* MnRu₅Al₁₀ [I4mm, tetragonal]: r2SCAN meta-GGA (remark: doubtful: it includes the strain energy of another functional's geometry) mixing energy relative to Mn₃Al₅ and Ru₃Al₅ in the P4/mmm structure 2.467 meV per atom